Relaxed structures from a DFT study of an O vacancy near the interface of SiO2 on 4H-SiC(1-100)

They can include metastable forms and reference structures, such as a clean host or a free molecule. Learned potentials proposed many of the starting structures, and made any amorphous part.

A periodic cell (C80H4O68Si112, charge +1, net moment 1 μB), relaxed in r2SCAN:
264
Lattice="12.3112 0 0 0 10.0772 0 -0.1149 0.7693 25.09" pbc="T T T"
C 4.642 7.192 0.14
Si 7.638 5.148 0.167
Si 4.547 5.275 0.162
C 7.805 7.058 0.172
C 1.511 7.187 0.24
H 3.061 10.036 0.174
Si 10.762 5.126 0.341
Si 1.5 5.295 0.309
C 10.758 7.022 0.351
C 6.095 4.578 1.049
Si 6.115 2.693 1.138
Si 3.046 2.787 1.116
C 9.169 4.54 1.128
Si 3.082 7.769 1.131
Si 6.179 7.782 1.068
Si 0.003 2.654 1.16
Si 9.202 2.694 1.23
C 0.008 4.543 1.175
C 3.055 4.681 1.183
Si -0.004 7.776 1.191
Si 9.232 7.781 1.218
C 3.067 9.636 1.197
C 12.253 9.647 1.194
C 6.193 9.658 1.159
C 9.216 9.659 1.18
Si 1.521 0.202 2.045
Si 4.612 0.209 2.027
C 1.549 2.094 2.032
C 4.571 2.106 2.005
Si 7.683 0.197 2.098
Si 10.746 0.195 2.104
C 7.652 2.089 2.073
C 10.762 2.087 2.077
Si 6.128 5.22 2.875
Si 9.196 5.214 2.917
Si 3.064 5.255 2.947
C -0.012 7.108 2.942
C 3.075 7.144 2.918
C 6.17 7.121 2.855
C 9.224 7.113 2.946
Si -0.013 5.206 2.95
Si 1.531 2.713 3.82
Si 4.588 2.715 3.802
Si 7.668 2.711 3.836
Si 10.758 2.709 3.841
C 1.528 4.603 3.843
C 4.604 4.606 3.808
C 7.661 4.6 3.804
C 10.743 4.598 3.82
Si 7.678 7.745 3.825
Si 10.767 7.742 3.848
Si 1.533 7.755 3.829
Si 4.619 7.76 3.792
C 1.519 9.642 3.824
C 4.615 9.647 3.808
C 7.687 9.629 3.851
C 10.754 9.628 3.858
Si -0.013 0.192 4.731
Si 3.065 0.191 4.707
Si 6.14 0.194 4.719
Si 9.22 0.189 4.745
C -0.012 2.088 4.715
C 3.062 2.087 4.705
C 6.129 2.087 4.698
C 9.216 2.086 4.724
Si 1.52 5.232 5.622
Si 4.604 5.232 5.59
Si 7.673 5.231 5.594
Si 10.749 5.231 5.604
C 1.527 7.127 5.61
C 4.614 7.13 5.577
C 7.682 7.124 5.596
C 10.76 7.122 5.615
Si -0.021 2.713 6.493
Si 3.057 2.711 6.481
Si 6.138 2.711 6.471
Si 9.221 2.712 6.502
C -0.03 4.602 6.504
C 3.067 4.602 6.501
C 6.134 4.598 6.474
C 9.216 4.601 6.49
Si -0.015 7.749 6.512
Si 3.073 7.748 6.493
Si 6.146 7.752 6.485
Si 9.221 7.75 6.502
C -0.016 9.636 6.504
C 3.063 9.637 6.486
C 6.145 9.639 6.49
C 9.226 9.638 6.511
C 4.602 2.084 7.34
C 1.511 2.085 7.366
C 7.677 2.087 7.366
C 10.763 2.094 7.405
Si 1.521 10.268 7.387
Si 4.602 10.266 7.37
Si 7.684 10.271 7.386
Si 10.764 10.272 7.406
Si 6.134 5.231 8.248
Si -0.038 5.232 8.292
Si 3.066 5.228 8.292
Si 9.218 5.235 8.275
C -0.023 7.124 8.295
C 3.075 7.123 8.281
C 6.156 7.123 8.255
C 9.223 7.127 8.276
Si 1.499 2.703 9.138
Si 4.605 2.711 9.096
Si 7.674 2.715 9.138
C 7.666 4.602 9.116
C 4.609 9.622 9.139
Si 10.763 2.719 9.197
C 1.501 4.593 9.158
C 4.62 4.6 9.181
C 10.736 4.61 9.223
Si 1.527 7.748 9.17
Si 4.634 7.738 9.162
Si 7.687 7.755 9.163
Si 10.746 7.754 9.193
C 1.515 9.634 9.166
C 7.692 9.641 9.158
C 10.768 9.643 9.182
C 3.063 2.052 9.927
C 6.122 2.077 9.979
C 9.207 2.088 10.039
Si 3.071 10.231 10.03
Si 6.141 10.269 10.017
C -0.005 2.1 10.117
Si -0.013 10.273 10.094
Si 9.23 10.281 10.062
Si 1.494 5.24 10.928
Si 7.653 5.243 10.868
C 7.695 7.14 10.945
Si 4.655 5.227 11.001
Si 10.727 5.262 11.033
C 1.531 7.129 10.951
C 4.677 7.12 10.953
C 10.729 7.152 10.998
Si 3.044 2.706 11.625
Si 6.073 2.686 11.732
Si 9.223 2.69 11.813
C 3.041 4.594 11.759
C 9.121 4.569 11.81
Si 3.121 7.702 11.806
Si -0.019 7.764 11.831
C 3.082 9.573 11.817
C 6.151 9.68 11.786
C 9.236 9.7 11.849
Si -0.008 2.757 11.934
C 6.213 4.558 11.886
C -0.036 4.651 11.932
Si 6.194 7.804 11.855
Si 9.197 7.823 11.874
C -0.011 9.626 11.884
C 4.523 2.092 12.605
C 1.618 2.051 12.658
C 7.609 2.121 12.662
C 10.744 2.087 12.733
Si 1.565 10.223 12.705
Si 4.601 10.279 12.678
Si 7.666 10.327 12.698
Si 10.781 10.289 12.811
O 8.699 4.942 13.18
O 3.289 6.933 13.267
O 12.245 7.102 13.34
Si 2.992 5.338 13.471
O 6.432 7.479 13.477
O 9.024 7.553 13.499
Si 7.148 4.464 13.568
Si 0.082 5.493 13.623
H 10.683 2.477 13.759
O 7.324 2.839 13.903
O 2.123 2.521 13.956
Si 3.767 2.774 14.137
H 4.635 9.824 14.083
O 1.562 5.236 14.207
O 1.671 9.709 14.235
O 7.645 9.705 14.206
O 4.013 4.401 14.331
Si 7.715 8.074 14.344
O 10.876 9.823 14.381
O 11.361 5.041 14.774
O 6.654 5.106 14.934
O 4.185 2.08 15.505
Si 1.475 9.045 15.71
O 2.457 7.721 15.834
O 7.776 7.779 15.926
Si 11.372 9.36 15.88
Si 11.229 4.603 16.327
O 4.893 6.44 16.327
O 11 3 16.4
Si 5.979 5.221 16.407
O 10.165 8.512 16.57
Si 3.787 7.529 16.782
O 2.078 10.121 16.798
O 11.497 0.539 16.894
Si 4.102 2.862 16.925
O 9.915 5.3 16.935
O 5.376 3.833 16.992
O 2.847 3.885 17.032
O 4.423 9.04 16.988
O 0.302 4.912 17.162
Si 8.678 8.302 17.211
O 7.207 5.433 17.406
Si 11.67 1.996 17.482
O 0.896 2.423 17.738
Si 3.436 10.163 17.697
Si 1.448 3.943 17.826
O 4.025 1.587 17.931
O 7.923 9.605 17.893
Si 8.697 5.507 17.986
O 3.209 7.075 18.234
O 8.798 7.111 18.34
O 10.994 2.165 18.935
O 8.823 4.325 19.108
O 3.131 9.576 19.182
O 1.769 4.366 19.353
Si 8.073 10.176 19.441
Si 3.328 8.006 19.555
O 9.645 9.785 19.612
O 7.905 1.75 19.744
O 4.827 7.788 20.111
Si 8.54 3.221 20.29
O 11.745 8.179 20.346
O 7.054 9.282 20.398
Si 11.267 2.178 20.533
O 2.127 7.587 20.533
Si 10.716 9.386 20.739
Si 1.196 4.352 20.863
O 0.185 3.101 21.016
Si 6.128 8.067 21.019
O 11.551 0.665 21.058
O 9.883 2.796 21.101
O 0.384 5.747 21.086
Si 0.634 7.347 21.09
O 6.938 6.668 21.221
O 7.763 4.158 21.416
O 2.437 4.15 21.927
O 9.711 8.969 21.936
Si 7.792 5.623 22.133
O 9.238 6.407 22.336
O 5.525 8.368 22.493
O 0.607 7.908 22.6
Si 9.381 7.872 23.03
O 2.958 8.956 23.112
Si 2.752 4.508 23.473
Si 1.429 8.8 23.644
Si 4.504 8.931 23.588
O 4.105 5.419 23.744
O 7.316 5.461 23.695
O 0.798 10.316 23.694
O 4.982 10.498 23.739
O 7.666 0.894 23.859
O 10.515 0.868 23.891
O 1.472 5.427 23.901
O 8.022 8.246 23.908
H 10.707 5.488 24.018
O 10.625 8.134 24.062
Si 12.005 1.047 24.561
Si 6.189 1.121 24.55
Si 9.09 1.21 24.594
O 2.871 3.266 24.56
O 5.981 2.729 24.748
O -0.079 2.666 24.768
O 9.097 2.829 24.816

A periodic cell (C80H4O68Si112, charge +2), relaxed in r2SCAN:
264
Lattice="12.3112 0 0 0 10.0772 0 -0.1149 0.7693 25.09" pbc="T T T"
Si 7.615 5.143 0.147
Si 4.525 5.277 0.146
C 7.796 7.054 0.148
C 4.625 7.193 0.128
C 1.49 7.189 0.228
H 3.041 10.039 0.161
Si 10.739 5.12 0.323
Si 1.48 5.297 0.293
C 10.736 7.017 0.329
C 6.074 4.581 1.039
Si 6.093 2.695 1.125
Si 12.293 2.656 1.145
Si 3.025 2.79 1.101
C 9.147 4.542 1.117
Si 3.06 7.773 1.121
Si 6.155 7.789 1.063
C 6.175 9.661 1.147
Si 9.179 2.695 1.217
C 12.298 4.546 1.163
C 3.035 4.685 1.172
Si 9.21 7.793 1.214
Si 12.289 7.783 1.181
C 3.047 9.639 1.185
C 9.196 9.664 1.168
C 12.232 9.651 1.181
Si 1.5 0.205 2.033
Si 4.591 0.214 2.015
C 1.528 2.098 2.021
C 4.55 2.11 1.995
Si 7.661 0.202 2.087
Si 10.726 0.201 2.092
C 7.631 2.092 2.063
C 10.742 2.091 2.066
C 6.15 7.124 2.846
Si 6.106 5.223 2.862
Si 9.174 5.216 2.903
Si 12.276 5.21 2.936
Si 3.042 5.258 2.934
C 3.054 7.148 2.908
C 9.204 7.116 2.933
C 12.277 7.11 2.93
Si 1.51 2.717 3.807
Si 4.567 2.719 3.789
Si 7.647 2.714 3.825
Si 10.737 2.713 3.829
C 1.507 4.607 3.832
C 4.583 4.61 3.798
C 7.64 4.604 3.794
C 10.722 4.602 3.809
Si 10.747 7.748 3.841
Si 1.512 7.759 3.82
Si 4.596 7.765 3.784
Si 7.655 7.75 3.818
C 1.499 9.645 3.813
C 7.667 9.633 3.841
C 10.733 9.632 3.848
C 4.595 9.651 3.797
Si 3.044 0.196 4.698
Si 6.118 0.199 4.71
Si 9.199 0.194 4.736
Si 12.277 0.196 4.722
C 3.041 2.091 4.695
C 6.108 2.091 4.689
C 9.196 2.09 4.714
C 12.278 2.092 4.705
Si 1.498 5.236 5.609
Si 4.583 5.237 5.578
Si 7.651 5.235 5.582
Si 10.728 5.235 5.592
C 1.506 7.13 5.6
C 4.593 7.134 5.568
C 7.662 7.127 5.587
C 10.739 7.125 5.606
Si 3.035 2.716 6.469
Si 6.117 2.715 6.46
Si 9.2 2.716 6.49
Si 12.269 2.717 6.481
C 3.046 4.606 6.491
C 6.114 4.603 6.466
C 9.195 4.605 6.482
C 12.26 4.606 6.495
Si 3.051 7.752 6.485
Si 6.124 7.757 6.477
Si 9.2 7.755 6.494
Si 12.275 7.753 6.503
C 3.042 9.64 6.477
C 6.126 9.643 6.481
C 9.205 9.642 6.503
C 12.275 9.64 6.495
C 4.582 2.088 7.333
C 1.49 2.088 7.357
C 7.657 2.091 7.357
C 10.742 2.097 7.396
Si 1.5 10.271 7.379
Si 4.581 10.27 7.363
Si 7.663 10.275 7.378
Si 10.743 10.275 7.398
Si 6.113 5.237 8.239
C 6.136 7.128 8.246
Si 3.045 5.233 8.281
Si 9.196 5.24 8.264
Si 12.253 5.237 8.28
C 3.055 7.127 8.273
C 9.202 7.131 8.268
C 12.268 7.127 8.286
Si 1.478 2.707 9.127
Si 4.583 2.716 9.087
Si 7.654 2.72 9.127
C 7.646 4.606 9.111
C 4.589 9.627 9.132
Si 10.744 2.722 9.184
C 1.48 4.596 9.151
C 4.6 4.605 9.174
C 10.715 4.611 9.215
Si 4.612 7.743 9.156
Si 1.505 7.751 9.164
Si 7.667 7.76 9.156
Si 10.725 7.756 9.185
C 1.495 9.637 9.158
C 7.673 9.646 9.151
C 10.748 9.645 9.175
C 3.042 2.055 9.921
C 6.103 2.082 9.973
C 9.188 2.09 10.031
Si 3.049 10.235 10.025
Si 6.121 10.273 10.012
C -0.025 2.101 10.11
Si -0.033 10.273 10.089
Si 9.211 10.282 10.056
Si 1.472 5.244 10.92
Si 7.632 5.253 10.859
C 1.51 7.132 10.943
C 4.657 7.127 10.947
C 7.674 7.145 10.937
Si 4.632 5.234 10.993
Si 10.709 5.264 11.021
C 10.707 7.152 10.989
Si 3.023 2.714 11.617
Si 6.047 2.695 11.721
Si 9.211 2.692 11.798
C 3.019 4.6 11.753
C 9.095 4.569 11.811
Si 3.097 7.706 11.802
Si -0.041 7.762 11.827
C 3.062 9.579 11.81
C 6.131 9.686 11.782
C 9.217 9.701 11.843
Si -0.03 2.76 11.921
C 6.195 4.562 11.881
C 12.253 4.649 11.925
Si 6.174 7.808 11.852
Si 9.175 7.824 11.87
C -0.032 9.625 11.877
C 4.502 2.098 12.599
C 1.602 2.049 12.66
C 7.587 2.122 12.668
C 10.723 2.082 12.73
Si 1.54 10.218 12.707
Si 4.579 10.284 12.677
Si 7.65 10.323 12.701
Si 10.763 10.285 12.813
O 8.684 4.938 13.176
O 3.267 6.938 13.26
O 12.221 7.1 13.333
Si 2.97 5.345 13.469
O 6.413 7.476 13.47
O 9.002 7.548 13.491
Si 7.125 4.477 13.566
Si 0.057 5.492 13.622
H 10.664 2.478 13.754
O 2.101 2.517 13.95
O 7.323 2.842 13.888
Si 3.746 2.78 14.138
H 4.613 9.83 14.082
O 1.539 5.233 14.198
O 1.65 9.699 14.229
O 7.627 9.699 14.203
O 3.993 4.405 14.321
Si 7.696 8.068 14.345
O 10.858 9.818 14.376
O 11.334 5.033 14.763
O 6.631 5.101 14.934
O 4.17 2.082 15.498
Si 1.454 9.038 15.711
O 2.435 7.715 15.829
O 7.756 7.769 15.922
Si 11.352 9.354 15.881
Si 11.204 4.596 16.32
O 4.87 6.436 16.321
O 10.978 2.993 16.388
Si 5.956 5.22 16.413
O 10.142 8.505 16.559
Si 3.765 7.525 16.782
O 2.058 10.12 16.789
O 11.476 0.534 16.89
Si 4.081 2.859 16.925
O 9.889 5.293 16.923
O 5.355 3.83 16.99
O 2.823 3.88 17.019
O 4.401 9.035 16.984
O 0.28 4.909 17.146
Si 8.658 8.296 17.209
O 7.186 5.433 17.405
Si 11.647 1.993 17.476
O 0.872 2.42 17.731
Si 3.413 10.158 17.694
Si 1.424 3.941 17.816
O 4.004 1.582 17.924
O 7.901 9.599 17.881
Si 8.678 5.503 17.983
O 3.187 7.07 18.232
O 8.782 7.106 18.337
O 10.968 2.166 18.926
O 8.806 4.321 19.103
O 3.103 9.571 19.177
O 1.744 4.369 19.341
Si 8.052 10.173 19.428
Si 3.303 8.002 19.553
O 9.624 9.782 19.597
O 7.883 1.746 19.732
O 4.802 7.789 20.112
Si 8.519 3.213 20.279
O 11.722 8.174 20.334
O 7.035 9.279 20.387
Si 11.245 2.176 20.524
O 2.104 7.583 20.533
Si 10.697 9.385 20.721
Si 1.171 4.35 20.851
O 11.532 0.662 21.046
O 0.163 3.098 21.007
Si 6.109 8.066 21.007
O 9.86 2.788 21.096
O 0.359 5.743 21.082
Si 0.61 7.343 21.081
O 6.918 6.666 21.209
O 7.739 4.149 21.406
O 2.416 4.147 21.914
O 9.693 8.968 21.923
Si 7.767 5.615 22.114
O 9.215 6.399 22.327
O 5.519 8.369 22.489
O 0.576 7.908 22.594
Si 9.36 7.866 23.004
O 2.94 8.95 23.1
Si 2.731 4.507 23.455
Si 1.409 8.801 23.626
Si 4.487 8.933 23.57
O 4.084 5.42 23.732
O 7.291 5.457 23.68
O 0.782 10.318 23.684
O 4.957 10.501 23.729
O 7.645 0.894 23.847
O 10.495 0.868 23.879
O 1.452 5.426 23.889
O 8.011 8.25 23.903
H 10.686 5.481 24.001
O 10.591 8.137 24.056
Si 6.168 1.124 24.533
Si 11.986 1.051 24.544
O 2.85 3.268 24.549
Si 9.069 1.213 24.576
O 5.961 2.732 24.737
O -0.1 2.669 24.756
O 9.075 2.832 24.804

A periodic cell (C80H4O68Si112), relaxed in r2SCAN:
264
Lattice="12.3112 0 0 0 10.0772 0 -0.1149 0.7693 25.09" pbc="T T T"
C 4.63 7.199 0.136
Si 7.641 5.172 0.175
Si 4.547 5.285 0.162
C 7.781 7.078 0.195
C 1.512 7.192 0.236
H 3.057 10.04 0.17
Si 10.768 5.151 0.346
Si 1.498 5.302 0.307
C 10.761 7.043 0.368
C 6.093 4.584 1.045
Si 6.182 7.78 1.046
Si 6.115 2.7 1.134
Si 3.045 2.792 1.115
C 9.17 4.549 1.123
Si 3.079 7.771 1.121
Si 0.002 2.66 1.157
Si 9.203 2.705 1.223
C 0.008 4.546 1.171
C 3.054 4.686 1.177
Si 9.232 7.766 1.193
Si 12.301 7.77 1.179
C 3.063 9.639 1.193
C 12.253 9.648 1.19
C 6.186 9.663 1.155
C 9.211 9.662 1.176
Si 1.518 0.203 2.038
Si 4.612 0.212 2.018
C 1.547 2.097 2.027
C 4.569 2.111 2
Si 7.683 0.198 2.087
Si 10.742 0.195 2.093
C 7.651 2.095 2.066
C 10.761 2.09 2.07
C 6.165 7.126 2.848
Si -0.011 5.21 2.945
Si 6.127 5.226 2.869
Si 9.197 5.221 2.911
Si 3.064 5.26 2.942
C -0.008 7.112 2.939
C 3.073 7.148 2.912
C 9.224 7.117 2.945
Si 1.531 2.716 3.813
Si 4.588 2.719 3.795
Si 7.668 2.715 3.826
Si 10.758 2.713 3.833
C 1.529 4.606 3.838
C 4.602 4.609 3.802
C 7.66 4.603 3.798
C 10.744 4.6 3.814
Si 7.68 7.745 3.808
Si 10.764 7.741 3.833
Si 1.532 7.756 3.82
Si 4.621 7.762 3.78
C 1.518 9.645 3.819
C 7.684 9.633 3.844
C 4.612 9.65 3.802
C 10.752 9.63 3.851
Si -0.014 0.193 4.72
Si 3.065 0.193 4.697
Si 6.14 0.196 4.707
Si 9.219 0.191 4.732
C -0.013 2.091 4.709
C 3.061 2.09 4.699
C 6.128 2.09 4.691
C 9.215 2.089 4.716
Si 1.52 5.235 5.614
Si 4.603 5.236 5.581
Si 7.672 5.235 5.584
Si 10.75 5.234 5.595
C 1.528 7.13 5.605
C 4.613 7.133 5.57
C 7.681 7.127 5.587
C 10.761 7.125 5.608
Si -0.022 2.716 6.484
Si 3.057 2.714 6.472
Si 6.137 2.713 6.461
Si 9.221 2.715 6.492
C -0.03 4.605 6.497
C 3.067 4.605 6.494
C 6.134 4.601 6.466
C 9.216 4.604 6.483
Si -0.016 7.751 6.5
Si 3.073 7.751 6.483
Si 6.146 7.754 6.474
Si 9.221 7.752 6.489
C -0.017 9.64 6.496
C 3.062 9.64 6.479
C 6.144 9.641 6.482
C 9.225 9.641 6.503
C 4.602 2.087 7.331
C 1.51 2.088 7.358
C 7.676 2.09 7.357
C 10.762 2.098 7.397
Si 1.52 10.271 7.375
Si 4.602 10.268 7.359
Si 7.684 10.273 7.374
Si 10.763 10.275 7.394
Si 6.134 5.233 8.238
C 6.155 7.126 8.246
Si -0.038 5.235 8.283
Si 3.067 5.231 8.283
Si 9.218 5.237 8.265
C -0.023 7.128 8.287
C 3.075 7.126 8.274
C 9.223 7.13 8.267
Si 1.498 2.706 9.129
Si 4.606 2.713 9.085
Si 7.675 2.717 9.128
C 7.666 4.604 9.107
C 4.608 9.624 9.129
C 7.692 9.643 9.149
Si 10.761 2.723 9.188
C 1.501 4.597 9.15
C 4.62 4.603 9.173
C 10.737 4.614 9.214
Si 4.635 7.74 9.151
Si 1.527 7.751 9.159
Si 7.687 7.757 9.153
Si 10.746 7.758 9.181
C 1.514 9.638 9.157
C 10.767 9.647 9.173
C 3.063 2.055 9.916
C 6.121 2.079 9.969
C 9.207 2.092 10.03
Si 3.071 10.234 10.017
Si 6.141 10.271 10.005
Si 9.229 10.285 10.05
C -0.005 2.105 10.108
Si -0.013 10.278 10.082
Si 1.495 5.243 10.918
Si 7.656 5.244 10.858
C 1.532 7.133 10.942
C 4.678 7.122 10.944
C 7.696 7.143 10.937
Si 4.658 5.228 10.99
Si 10.725 5.266 11.023
C 10.73 7.158 10.99
Si 3.045 2.707 11.613
Si 6.078 2.686 11.724
C 3.042 4.597 11.749
Si 9.218 2.696 11.807
C 9.127 4.573 11.794
Si 3.122 7.705 11.793
Si -0.018 7.769 11.818
Si 6.195 7.807 11.844
C 3.082 9.576 11.807
C 6.15 9.681 11.774
C 9.235 9.705 11.839
Si -0.007 2.761 11.926
C 6.214 4.56 11.874
C -0.035 4.657 11.923
Si 9.197 7.828 11.863
C -0.011 9.632 11.874
C 1.618 2.057 12.644
C 4.523 2.095 12.593
C 7.612 2.125 12.645
C 10.746 2.094 12.721
Si 1.566 10.23 12.689
Si 4.601 10.282 12.664
Si 7.663 10.335 12.682
Si 10.78 10.297 12.796
O 8.697 4.95 13.168
O 3.29 6.936 13.257
O 12.248 7.109 13.331
Si 2.994 5.34 13.457
O 6.432 7.488 13.47
O 9.026 7.563 13.492
Si 7.153 4.46 13.555
Si 0.086 5.5 13.61
H 10.683 2.482 13.748
O 2.126 2.526 13.946
O 7.309 2.841 13.9
Si 3.77 2.777 14.121
H 4.635 9.829 14.07
O 1.565 5.242 14.198
O 1.671 9.718 14.223
O 7.644 9.716 14.193
O 4.014 4.404 14.321
Si 7.716 8.086 14.332
O 10.877 9.831 14.37
O 11.37 5.055 14.771
O 6.66 5.115 14.919
O 4.186 2.086 15.493
Si 1.479 9.053 15.695
O 2.462 7.73 15.822
O 7.779 7.797 15.918
Si 11.374 9.371 15.867
Si 11.238 4.615 16.323
O 4.9 6.447 16.313
O 11.009 3.013 16.397
Si 5.987 5.227 16.389
O 10.167 8.53 16.565
Si 3.794 7.537 16.767
O 2.084 10.129 16.784
O 11.51 0.552 16.879
Si 4.108 2.87 16.911
O 9.924 5.31 16.934
O 5.382 3.841 16.979
O 2.853 3.893 17.025
O 4.43 9.048 16.971
O 0.31 4.921 17.16
Si 8.678 8.318 17.204
O 7.213 5.441 17.392
Si 11.677 2.005 17.477
O 0.903 2.432 17.736
Si 3.443 10.17 17.682
Si 1.456 3.952 17.824
O 4.032 1.594 17.918
O 7.926 9.619 17.892
Si 8.7 5.518 17.98
O 3.218 7.082 18.218
O 8.799 7.122 18.33
O 10.998 2.168 18.928
O 8.823 4.335 19.101
O 3.139 9.582 19.166
O 1.784 4.373 19.349
Si 8.076 10.186 19.445
Si 3.336 8.011 19.542
O 9.647 9.793 19.61
O 7.909 1.764 19.748
O 4.836 7.795 20.093
Si 8.543 3.238 20.294
O 11.744 8.188 20.343
O 7.05 9.294 20.393
Si 11.271 2.184 20.527
O 2.126 7.591 20.506
Si 10.711 9.39 20.748
Si 1.203 4.36 20.86
O 0.193 3.106 21
Si 6.127 8.074 21.02
O 11.552 0.672 21.052
O 9.892 2.812 21.092
O 0.388 5.754 21.069
Si 0.638 7.356 21.082
O 6.937 6.676 21.218
O 7.775 4.179 21.417
O 2.44 4.158 21.926
O 9.702 8.981 21.936
Si 7.803 5.648 22.143
O 9.243 6.431 22.333
O 5.503 8.374 22.479
O 0.628 7.911 22.586
Si 9.386 7.895 23.057
O 2.953 8.976 23.107
Si 2.752 4.516 23.476
Si 1.426 8.805 23.647
Si 4.496 8.938 23.591
O 4.105 5.425 23.741
O 7.32 5.476 23.699
O 0.79 10.319 23.686
O 4.984 10.503 23.732
O 7.663 0.907 23.854
O 10.511 0.877 23.886
O 1.47 5.431 23.897
O 8.008 8.25 23.891
H 10.709 5.503 24.025
O 10.66 8.129 24.04
Si 12 1.048 24.562
Si 6.188 1.125 24.551
Si 9.087 1.213 24.597
O 2.87 3.27 24.556
O 5.976 2.735 24.743
O -0.079 2.668 24.765
O 9.096 2.835 24.811
